Computed values

compound, system, theory, remark, screening component of the substrate-referenced zinc 2p3/2 binding-energy shift [eV]
"fluorinated wurtzite ZnO(0001), with 5.6 bridging F per nm²", "surface Zn atom (bonded to 3 O, and to Cl of the adsorbate; 1.1 Å below the adsorbate-free surface's top heavy atom; one of 3 alike) beside reacted SiMe3Cl (split into C3H9FSi (with F from the slab, with no bond to the surface) and Cl (on Zn)), 0.92 nm⁻² coverage", r2SCAN ΔSCF on r2SCAN+rVV10 geometries, "its lab check passed, but had no case like this; the slab has an unscreened polarization field; other products may be lower", 0.34